Calculated properties

An O atom (bonded to 2 In and 1 Ga; to 2 In and 2 Ga without the defect; 2.53 Å from the defect) at an O vacancy holding one H (charge -1; as H on metal; the missing O was bonded to 3 Ga; nearest metals Ga at 1.9 Å, Ga at 2.4 Å, Ga at 2.5 Å, Ga at 2.7 Å and Zn at 3.4 Å) in InGaZnO4 quenched into the amorphous state at 3 K ps⁻¹ was studied in r²SCAN (remark: not checked against measurements; a learned potential made the glass; it may ionize in a larger cell; metals trap two of the electrons, and in HSE06 such forms are almost never as stable as charge +1; without the cell's charged background, about 0.2 eV higher per unit of positive charge; with the core hole its sign may differ), where its O 1s BE shift (initial state only) vs. mean O BE of the defect-free film equals -0.78 eV and its O 1s binding energy shift in the initial-state approximation, relative to the same atom without the defect equals -0.30 eV.